Simulation summary

compound; symmetry; system; method; remark; result
an isolated pair of neutral Ni and Mo atoms; -; lowest electronic state found, head-on collision, by centre-of-mass energy; scalar-relativistic ωB97M-V; not checked against measurements; "closest-approach distance at 1000 eV 0.602 angstrom; closest-approach distance at 3000 eV 0.4241 angstrom"
quartz (SiO₂); P3₂21, no. 154; defect pair of an interstitial H atom and an interstitial F atom (Hᵢ–Fᵢ), most stable geometry for each charge state; DD-r2SCAN; not checked against measurements; "defect relaxation volume for q = 0 31.7 Å3; slope of the defect formation energy versus biaxial strain in the (001) plane (tensile positive) for charge state 0 -140 meV/%; minimum ∂E_form/∂ε over orientations, uniaxial tension along [100] with lateral relaxation, charge state 0 -102 meV/%; strain derivative of the defect formation energy for uniaxial stress along [100] (tensile strain positive), charge state 0, maximum over defect orientations -30 meV/%"
post-reaction complex of the abstraction NbF₅ + SiH₃ → NbF₄ + SiH₃F in the gas phase; -; spin-1/2 state; ωB97X-D3(BJ); -; "entropy relative to the separated reactants at 298 K and 1 bar -123.0 J/(mol K); sum of Hirshfeld atomic charges Σq over the fragment from reactant 1 -0.27 e; excess of spin-up over spin-down electrons on the first reactant's atoms 1.00"
bare, unpassivated (001) surface of the C54 polymorph of TiSi₂; -; "C atom (bonded to H, 2 C and Ru, and to Ti of the surface; C-C 1.44 Å, C-Ru 2.22 Å, C-surface Ti 2.52 Å) of intact adsorbed RuCp2, areal coverage of 0.64 per square nanometer"; r2SCAN+rVV10; "the thin slab distorts; the surface is metastable, as it has a lower form; partly dissociated, with a bond stretched by over 18%"; "internuclear distance of the carbon-hydrogen bond 1.10 angstrom; vertical position with respect to the top non-H surface atom prior to adsorption 2.5 angstrom"
ZnInGaO4; R3m; Zr on Ga's site, ordered model, charge +1, no free-carrier scattering, 1e20 defects/cm³; HSE06 (partly with r2SCAN force constants) + T-matrix and Boltzmann transport; "the same calculation in r2SCAN missed its lab check on dopants that give free carriers; the defect's scattering is probably a little low; the real, disordered material conducts heat much less well"; "mode-averaged phonon-defect scattering rate at ν = 0.5 THz 0.0044 ns⁻¹; mode-averaged phonon-defect scattering rate at ν = 1 THz 0.075 ns⁻¹; mode-averaged phonon-defect scattering rate at ν = 1.5 THz 0.42 ns⁻¹; mode-averaged phonon-defect scattering rate at ν = 2 THz 1.6 ns⁻¹; mode-averaged phonon-defect scattering rate at ν = 3 THz 36 ns⁻¹; mode-averaged phonon-defect scattering rate at ν = 4 THz 30 ns⁻¹"
the gas-phase dissociation HfF3(NMe2) → HfF3 + NMe2; -; -; B2GP-PLYP-D3(BJ)//ωB97X-D3(BJ); not checked against measurements; ΔE_diss(0 K) 4.19 eV
the gas-phase dissociation As2H4⁺ → AsH2AsH⁺ + H; -; parent molecule: diarsane; ωB97M-V//ωB97X-D3(BJ); not checked against measurements; reaction energy for dissociation at 0 K 2.49 eV
Al(C₂H₅)Cl adsorbate on the Al/Rh-terminated RhAl(110) facet; -; -; RPBE//rev-vdW-DF2; the same calculation in rev-vdW-DF2 missed its lab check; reaction energy to form it from solid aluminum and gaseous CH₄, HCl and H₂ -0.51 eV
4H-SiC; -; defect pair of a missing C atom and Ga at the Si position (V(C)–Ga(Si)), at the h site of Si and the k site of C, spin moment 0 μB in charge state +1 and 1 μB in charge state 0; HISS; "from an extrapolated curve; such barriers missed their lab check, and real ones can be far lower"; Eb,n (classical, CC diagram, q = +1 before capture) 0.31 eV
F⁻-induced rupture of the Si–Si bond in the model silicon cluster Si(SiH₃)₂(OH)-SiH₃ in water with NH₄⁺ present; -; associative route in 1 M pre-associated etchant with 3 extra explicit solvent waters; ωB97M-V/SMD//B3LYP-D4; this method missed its lab check; "ΔG‡ component at 25 °C from the electronic energy in vacuum -5.9 kJ/mol; continuum solvation term of the activation Gibbs energy ΔG‡ at 25 °C 13.6 kJ/mol; ZPE correction to the activation free energy at 25 °C 2.7 kJ/mol; thermal enthalpy contribution to the Gibbs free energy of activation at 25 °C 1.4 kJ/mol; ΔG‡ − ΔH‡ at 25 °C (entropic term, −TΔS‡) 52.0 kJ/mol"
elementary step CH₃C(CH₂)CH₂* + * → CH₃C(CH)CH₂* + H* on Al₃Ta(110) with Al termination; -; -; harmonic transition-state theory on optB88-vdW//rev-vdW-DF2; "the same calculation in rev-vdW-DF2 missed its lab check on barriers; a lower minimum than the products' lies just after the saddle"; log10 kb (s⁻¹ per site, unit coverages) at 300 °C 11.0
alpha-GeSe; -; Cu at the Ge position (Cu(Ge)), chemical potentials referenced to the elemental phases; HSE06; not checked against measurements; "defect formation energy E^f for a mid-gap Fermi level -0.09 eV; thermodynamically stable charge state at EF = E_VBM + Eg/2 -1 e; energy of formation for net charge 0 with the electron chemical potential at the VBM 0.54 eV; energy of formation for net charge -1 with the electron chemical potential at the VBM 0.59 eV"